Computed values

Formula & Symmetry & Theory & Result & expt. \\
\hline
dhcp Co & - & PBEsol & ρ_calc 9.419 g/cm³; avg. NN distance rNN 2.444 Å; a-axis length 2.455 Å; lattice parameter c 7.963 Å; mean distance between the cobalt site and the 12 closest atoms 2.449 Å & Co (hexagonal, P63/mmc): density = 8.83 g/cm³ \\
HfMoC2 & R-3m & r²SCAN & ρ_calc 11.00 g/cm³; avg. NN distance rNN 2.227 Å; a-axis length 3.165 Å; lattice parameter c 15.58 Å; mean distance between the molybdenum site and the 6 closest atoms 2.213 Å & - \\
Ta2Ti2S5Se3 & Pm & PBE+D3(BJ) & ρ_calc 6.035 g/cm³; avg. NN distance rNN 2.466 Å; a-axis length 5.816 Å; b 3.345 Å; lattice parameter c 12.09 Å; angle between the a and c axes of the conventional cell 91.14 deg & - \\
NbSi3C4 & P3m1 & PBEsol & ρ_calc 4.147 g/cm³; avg. NN distance rNN 1.915 Å; a-axis length 3.139 Å; lattice parameter c 10.57 Å; mean distance between the niobium site and the 4 closest atoms 2.067 Å & - \\